Simulation summary

Crystal & Space group & Case & Functional & Remark & Result & observed \\
\hline
Mg2SSe & I-42d & I substituting for S, 25% I & vdW-DF-C09 & doubtful & total spin moment per cell 0.048 μ_B; maximum spin magnetic moment on a single atom 0.011 μ_B & - \\
(11$\bar{2}$0)-oriented SrTa$_2$O$_6$ surface & P$\bar{3}$1m & slab thickness = 10.6 Å & TM & doubtful: it includes the strain energy of another functional's geometry & surface formation energy 1.01 J/m² & - \\
(100)-oriented YB surface & Cmcm & slab thickness = 5.3 Å & DFT-LDA & - & electron work function 3.91 eV & - \\
Ba3NiO5 & I4/mcm & N substituting for O (next to 6 Ba), 1 in 20 & DFT (PBEsol) & - & ΔE$_{sub}$ 4.86 eV & - \\
Y$_6$ZrO$_{12}$ & R$\bar{3}$ & point defect V$_\text{Y}^{×}$, 38-atom cell, chemical potentials of the pure elements & r2SCAN meta-GGA & - & ΔE$_f$ 12.92 eV & - \\
ceria (CeO2) & Fm-3m & (111) surface, 12.5 Å film & HSE06 hybrid DFT & - & surface formation energy 0.78 J/m² & CeO2 (Fm-3m): mean surface energy = 0.86 J/m² (surface enthalpy, hydrated surface, averaged over facets, calorimetry on nanoparticles) \\
KNaTiF$_6$ & P312 & - & HSE06 hybrid DFT & - & computed max. energy gap near E$_F$ 7.321 eV; computed occupied-unoccupied gap 7.321 eV & - \\
(11$\bar{2}$0)-oriented HfAuAl surface & P$\bar{6}$m2 & slab thickness = 4.4 Å & LDA+SOC & - & electron work function 4.64 eV & - \\